DFT results

Within r2SCAN+rVV10, TcK2Br6 [Fm-3m, #225] is found to have a mean Bader basin volume (K) of 22.7 Å³, a mean Bader basin volume (Tc) of 13.7 Å³ and a mean Bader basin volume (Br) of 35.4 Å³. Within r²SCAN, AcBS3 [Pna2_1, #33] is found to have a mean Bader basin volume (Ac) of 23.8 Å³, a mean Bader basin volume (B) of 4.3 Å³ and a mean Bader basin volume (S) of 28.9 Å³. Bi2Zr7 [P-62m, #189] was studied in r²SCAN, where its mean Bader basin volume (Zr) equals 21.0 Å³ and its mean Bader basin volume (Bi) equals 33.5 Å³. Within r2SCAN+rVV10, Fe3Ba3Se7 [P6_3mc, #186] is found to have a mean Bader basin volume (Ba) of 27.7 Å³, a mean Bader basin volume (Fe) of 12.6 Å³ and a mean Bader basin volume (Se) of 36.1 Å³. Within r²SCAN, Hf3Pt3As4 [I-43d] is found to have a mean Bader basin volume (Hf) of 13.5 Å³, a mean Bader basin volume (Pt) of 21.1 Å³ and a mean Bader basin volume (As) of 19.7 Å³. LuGaTeO6 [P312] was studied in r²SCAN, where its mean Bader basin volume (Lu) equals 12.2 Å³, its mean Bader basin volume (Ga) equals 6.9 Å³, its mean Bader basin volume (Te) equals 8.3 Å³ and its mean Bader basin volume (O) equals 13.3 Å³. CaBa2P2 [P2_1/c, #14] was studied in r2SCAN+rVV10, where its mean Bader basin volume (Ba) equals 31.1 Å³, its mean Bader basin volume (Ca) equals 14.7 Å³ and its mean Bader basin volume (P) equals 44.2 Å³. Within r²SCAN, Pd3Sn2Ge [P21/m] is found to have a mean Bader basin volume (Pd) of 18.6 Å³, a mean Bader basin volume (Sn) of 19.5 Å³ and a mean Bader basin volume (Ge) of 15.6 Å³. Within r2SCAN+rVV10, Bi2PtSrBa3 [Immm, #71] is found to have a mean Bader basin volume (Ba) of 32.7 Å³, a mean Bader basin volume (Sr) of 21.2 Å³, a mean Bader basin volume (Pt) of 34.1 Å³ and a mean Bader basin volume (Bi) of 70.2 Å³. Within r²SCAN, hexagonal perovskite Ru2Ba3NaO9 is found to have a mean Bader basin volume (Na) of 6.8 Å³, a mean Bader basin volume (Ba) of 23.1 Å³, a mean Bader basin volume (Ru) of 9.4 Å³ and a mean Bader basin volume (O) of 13.4 Å³. Within r²SCAN, SrAl2O4 (strontium aluminate) [P6_122, #178] is found to have a mean Bader basin volume (Sr) of 17.9 Å³, a mean Bader basin volume (Al) of 3.5 Å³ and a mean Bader basin volume (O) of 17.7 Å³. Within r²SCAN, BaZn2GaP [I4mm] is found to have a mean Bader basin volume (Ba) of 25.0 Å³, a mean Bader basin volume (Zn) of 17.1 Å³, a mean Bader basin volume (Ga) of 19.4 Å³ and a mean Bader basin volume (P) of 25.8 Å³. Within r²SCAN, BiSn3Zn4Sr2 [P-4m2, #115] is found to have a mean Bader basin volume (Sr) of 21.2 Å³, a mean Bader basin volume (Zn) of 19.9 Å³, a mean Bader basin volume (Sn) of 32.3 Å³ and a mean Bader basin volume (Bi) of 33.3 Å³. Sn5Ni2 [C2/c, #15] was studied in r²SCAN, where its mean Bader basin volume (Ni) equals 15.3 Å³ and its mean Bader basin volume (Sn) equals 22.8 Å³. Within r2SCAN+U, Co2Cs3F9 [C2/c, #15] is found to have a mean Bader basin volume (Cs) of 33.6 Å³, a mean Bader basin volume (Co) of 7.5 Å³ and a mean Bader basin volume (F) of 15.2 Å³. BiHo2Rb3S6 [C2/m, #12] was studied in r2SCAN+rVV10, where its mean Bader basin volume (Rb) equals 27.1 Å³, its mean Bader basin volume (Ho) equals 15.5 Å³, its mean Bader basin volume (Bi) equals 22.1 Å³ and its mean Bader basin volume (S) equals 31.9 Å³. Within r²SCAN, Mo2NiP3 [C2/m] is found to have a mean Bader basin volume (Mo) of 13.3 Å³, a mean Bader basin volume (Ni) of 10.2 Å³ and a mean Bader basin volume (P) of 15.8 Å³. Ga4Pd7La3 [C2/m, #12] was studied in r²SCAN, where its mean Bader basin volume (La) equals 20.8 Å³, its mean Bader basin volume (Pd) equals 20.4 Å³ and its mean Bader basin volume (Ga) equals 16.0 Å³. Sr8AsN4 [F-43m] was studied in r2SCAN+rVV10, where its mean Bader basin volume (Sr) equals 23.5 Å³, its mean Bader basin volume (As) equals 59.2 Å³ and its mean Bader basin volume (N) equals 24.7 Å³. C14H20Cl4N2O4U [P-1, #2] was studied in r2SCAN+rVV10, where its mean Bader basin volume (N) equals 13.6 Å³, its mean Bader basin volume (H) equals 5.7 Å³, its mean Bader basin volume (U) equals 16.1 Å³, its mean Bader basin volume (C) equals 9.7 Å³, its mean Bader basin volume (O) equals 14.8 Å³ and its mean Bader basin volume (Cl) equals 32.9 Å³. NaCoCO7S [P1, #1] was studied in r2SCAN+U, where its mean Bader basin volume (Na) equals 9.3 Å³, its mean Bader basin volume (Co) equals 8.3 Å³, its mean Bader basin volume (C) equals 3.4 Å³, its mean Bader basin volume (S) equals 3.5 Å³ and its mean Bader basin volume (O) equals 16.0 Å³. Within r²SCAN, IrMgY2O6 [R3, #146] is found to have a mean Bader basin volume (Y) of 12.7 Å³, a mean Bader basin volume (Mg) of 4.5 Å³, a mean Bader basin volume (Ir) of 12.3 Å³ and a mean Bader basin volume (O) of 12.8 Å³. Within r²SCAN, PdZnMgF6 [P-31c, #163] is found to have a mean Bader basin volume (Mg) of 4.4 Å³, a mean Bader basin volume (Zn) of 8.5 Å³, a mean Bader basin volume (Pd) of 15.0 Å³ and a mean Bader basin volume (F) of 13.3 Å³. AlPdIrTi [I-4m2, #119] was studied in r²SCAN, where its mean Bader basin volume (Ti) equals 9.1 Å³, its mean Bader basin volume (Ir) equals 24.2 Å³, its mean Bader basin volume (Pd) equals 18.3 Å³ and its mean Bader basin volume (Al) equals 6.3 Å³.